formula, space group, theory, atomic volume [Å3/atom]
In7PAs4Sb2, R3m, PET-MAD-S 1.6 (machine-learned potential), 30